When Mn16O3SeF24 (space group I222) is calculated with r²SCAN+U, the D_calc is 4.36 g/cm^3 and the energy relative to competing phases is 30 meV atom⁻¹.